At the DFT (PBEsol) level, LaMg4Ge3 (P4/mmm) shows a N(E) within ~0.2 eV of EF of 0.333 states/eV per atom, a Hill-averaged shear modulus GH of 31.76 GPa, a modulus of elasticity (Hill average) of 80.95 GPa, a C11 of 117.9 GPa, a C12 of 23.06 GPa and a C13 of 40.44 GPa.
According to mBEEF, BaSrCaFeSe6 (F-43m) has a N(E) within ~0.2 eV of EF of 0.621 states/eV per atom, a spin polarization near EF of -31.35 % and a largest on-site spin moment of 2.709 μ_B.
At the r2SCAN-L level, Ce2Ru2Zn (Immm) shows a N(E) within ~0.2 eV of EF of 1.518 states/eV per atom.
At the DFT (PBEsol) level, SrRhNi (Imma) shows a N(E) within ~0.2 eV of EF of 0.849 states/eV per atom, a Hill-averaged shear modulus GH of 45.80 GPa, a modulus of elasticity (Hill average) of 120.3 GPa, a Drude plasma energy ħω_p averaged over directions of 3.684 eV, an orientationally averaged ρλ figure of merit of 13.47 10⁻¹⁶ Ω m² and a Poisson's ratio (Voigt–Reuss–Hill average) of 0.314.
According to DFT (PBEsol), RuNi2Ag (R-3m) (on the lattice of CoNi2Ag) has a N(E) within ~0.2 eV of EF of 1.095 states/eV per atom.
At the hybrid DFT (HSE06) level, Mg3Cu2 (P-3m1) (on the lattice of Mg3Zn2) shows a N(E) within ~0.2 eV of EF of 0.438 states/eV per atom.
According to DFT (PBEsol), HfPd5Zn (P4/mmm) (on the lattice of NbPd5Zn) has a N(E) within ~0.2 eV of EF of 0.536 states/eV per atom.
According to DFT (PBEsol), Nb3RuN4 (P-3m1) has a N(E) within ~0.2 eV of EF of 0.540 states/eV per atom, a Hill-averaged shear modulus GH of 165.6 GPa, a modulus of elasticity (Hill average) of 426.4 GPa, a C11 of 487.3 GPa, a C12 of 261.6 GPa and a C13 of 195.6 GPa.
At the MS-B86bl level, Ir2Si (Fm-3m) shows a N(E) within ~0.2 eV of EF of 0.818 states/eV per atom and an average vF of 6.713 10⁵ m/s.
At the BLYP level, Mo2Ru3Ag3 (Amm2) shows a N(E) within ~0.2 eV of EF of 0.683 states/eV per atom.
At the HSEsol level, YPt3P (P4mm) (-3% biaxial strain in the (001) plane, other dimensions held) shows a N(E) within ~0.2 eV of EF of 0.278 states/eV per atom, an E_strain of 44.89 meV per atom and an average in-plane normal stress (+ tensile, − compressive) of -15.47 GPa.
According to AM05, SnNbGe2 (Pmc2_1) has a N(E) within ~0.2 eV of EF of 0.272 states/eV per atom.
At the OFR2 level, Au3AgZn4 (R-3m) (at 10 GPa) shows a N(E) within ~0.2 eV of EF of 0.230 states/eV per atom.
At the MS-PBEl level, IrCo2GeSi2 (P4mm) shows a N(E) within ~0.2 eV of EF of 0.632 states/eV per atom.
At the DFT (LDA) level, Hg3SnSeTe3 (P4/mmm) (on the lattice of Pb3SnSeTe3) shows a N(E) within ~0.2 eV of EF of 0.603 states/eV per atom.
According to optPBE-vdW, ordered In0.75Ga0.25 (Pm-3m) has a N(E) within ~0.2 eV of EF of 0.528 states/eV per atom, an average vF of 10.55 10⁵ m/s, a Hill-averaged shear modulus GH of 4.45 GPa, a modulus of elasticity (Hill average) of 12.77 GPa, a C11 of 35.36 GPa and a C12 of 31.08 GPa.
According to hybrid DFT (HSE06), In3GaBi4 (I-42m) (on the lattice of In3GaSb4) has a N(E) within ~0.2 eV of EF of 0.013 states/eV per atom.
According to DFT (LDA), InAlPSb (P21/m) has a N(E) within ~0.2 eV of EF of 0.297 states/eV per atom.
According to BEEF-vdW, Ir2InSn (P4/mmm) has a N(E) within ~0.2 eV of EF of 0.290 states/eV per atom.
According to LDA (VWN), YNi4Ga (Cmmm) (on the lattice of YNi4Si) has a N(E) within ~0.2 eV of EF of 0.506 states/eV per atom.
At the optB88-vdW level, MgCu2PbTe4 (I-42m) shows a N(E) within ~0.2 eV of EF of 0.251 states/eV per atom.
At the r2SCAN+D3(BJ) level, HfSnS3Te (P3m1) shows a N(E) within ~0.2 eV of EF of 0.215 states/eV per atom.
According to DFT (LDA), CoRh2Ni (I-4m2) (on the lattice of CoRh2Pt) has a N(E) within ~0.2 eV of EF of 1.981 states/eV per atom, an average vF of 2.041 10⁵ m/s, a spin polarization near EF of -12.72 % and a largest on-site spin moment of 1.745 μ_B.
At the DFT (LDA) level, CuLi (Pm-3m) shows a N(E) within ~0.2 eV of EF of 0.299 states/eV per atom.
At the LDA (VWN) level, MgLaYAl (F-43m) shows a N(E) within ~0.2 eV of EF of 0.734 states/eV per atom and an average vF of 2.724 10⁵ m/s.
At the DFT (r2SCAN) level, Y3Ru2Au (P4/mmm) (+3% uniaxial strain along [100]) shows a N(E) within ~0.2 eV of EF of 0.498 states/eV per atom and a stress along the uniaxial loading direction (positive for tension) of 3.607 GPa.
At the DFT (r2SCAN) level, HfNbW2N4 (P3m1) shows a N(E) within ~0.2 eV of EF of 0.455 states/eV per atom.
According to MN12-L, cobalt mononitride (F-43m) (at 9 GPa) has a N(E) within ~0.2 eV of EF of 0.740 states/eV per atom and an average vF of 4.712 10⁵ m/s.
According to hybrid DFT (HSE06), SrAgIn (Imm2) (-1.5% biaxial strain in the (001) plane) has a N(E) within ~0.2 eV of EF of 0.468 states/eV per atom, an E_strain of 2.881 meV per atom and an average in-plane normal stress (+ tensile, − compressive) of -0.987 GPa.
At the r2SCAN+SOC level, TiAl4 (I4/m) shows a N(E) within ~0.2 eV of EF of 0.611 states/eV per atom.
At the DFT (LDA) level, Y4Rh3Pd (P4/mmm) shows a N(E) within ~0.2 eV of EF of 0.513 states/eV per atom.
According to hybrid DFT (HSE06), α-VIr (Cmmm) (+2.4% uniaxial strain along [010]) has a N(E) within ~0.2 eV of EF of 0.156 states/eV per atom, an average vF of 5.160 10⁵ m/s, an E_strain of 9.004 meV per atom and a stress along the uniaxial loading direction (positive for tension) of 8.758 GPa.